Q: What does r²SCAN give for C-on-O substitutional defect near the amorphous HfO2/amorphous In2O3 heterointerface (2.3 angstroms inside the In2O3 (amorphous) from interface 1) (remark: one site in one model; one charge is only metastable; the glass itself may hold the carrier; includes a wider rearrangement of the stack; a lower state of another sort isn't counted; an unsure charge correction; the same calculation in HSE06 missed its lab check)?
A: The (+6/+4) charge transition level above the VBM of amorphous In2O3 is 1.76 eV.